Within DFT (r2SCAN), Ga3AuSc6 in P21/m is found to have a density of states at the Fermi energy including spin-orbit interaction of 0.59 per eV per atom.

Within hybrid DFT (HSE06), C21H13ClO in P-1 is found to have a theoretical minimum direct band gap of 2.62 eV and a theoretical Eg^SOC of 2.62 eV.

PaNa3Ge2Se6 in C2/m was studied in r2SCAN+rVV10, where its 4p orbital population per Se atom (occupied states) equals 4.6 and its band center ε_4p − E_VBM of occupied Se states equals -2.21 eV.

Within DFT (r2SCAN), MgBi2O5 in Cmcm is found to have a 400–700 nm absorption cross section per volume of a sphere in water in the small-particle limit of 6.7 μm²/μm³ and a 700–1350 nm absorption cross section per volume of a sphere in water in the small-particle limit of 20 μm²/μm³.